{"compound": "rock-salt YTe", "space_group": "Fm-3m", "method": "DFT-LDA", "ρ [g cm⁻³]": 6.57, "energy relative to competing phases [meV/atom]": 38, "N(EF) [per eV per atom]": 0.56}
{"compound": "Pd3TeO6", "space_group": "R-3", "method": "r2SCAN meta-GGA", "ρ [g cm⁻³]": 7.62, "energy relative to competing phases [meV/atom]": 110, "crystal binding energy relative to isolated atoms [eV/atom]": 3.78}
{"compound": "Pb₃SbTe₂", "space_group": "#164", "method": "r2SCAN+rVV10", "ρ [g cm⁻³]": 8.35, "energy relative to competing phases [meV/atom]": 77, "crystal binding energy relative to isolated atoms [eV/atom]": 3.09, "N(EF) [per eV per atom]": 0.77}
{"compound": "Zn₄TeSe₃", "space_group": "#215", "method": "r2SCAN+rVV10", "ρ [g cm⁻³]": 5.46, "energy relative to competing phases [meV/atom]": 20, "crystal binding energy relative to isolated atoms [eV/atom]": 2.90}
{"compound": "Ga₂AlV₃O₁₂", "space_group": "#12", "method": "r2SCAN+U", "ρ [g cm⁻³]": 4.25, "energy relative to competing phases [meV/atom]": 21}
{"compound": "Hf₂ReH", "space_group": "#71", "method": "rev-vdW-DF2", "ρ [g cm⁻³]": 15.31, "energy relative to competing phases [meV/atom]": 282, "N(EF) [per eV per atom]": 0.95}
{"compound": "Ca₂YTe₃", "space_group": "#164", "method": "r2SCAN meta-GGA", "ρ [g cm⁻³]": 4.88, "energy relative to competing phases [meV/atom]": 11, "crystal binding energy relative to isolated atoms [eV/atom]": 4.31, "N(EF) [per eV per atom]": 0.23}
{"compound": "PbCeTeO₆", "space_group": "#19", "method": "DFT (PBEsol)", "ρ [g cm⁻³]": 7.32, "energy relative to competing phases [meV/atom]": 53}